Calculated properties

a free-standing rutile (P42/mnm) GeO2(110) slab with 3 cation layers (bare surfaces) was studied in r2SCAN+rVV10 (remark: not checked against measurements), where its specific surface energy (mean of both faces) equals 1.5 J m⁻², its relative energy with respect to the bulk rutile phase (P42/mnm) equals 570.9 meV per cation and its size of the vacuum-level shift from one face to the other equals 0.00 eV.